Calculated properties

## Ta₂TiC₃ (space group Immm)
rSCAN results
density of states within about 0.2 eV of the Fermi energy: 0.292 states/eV per atom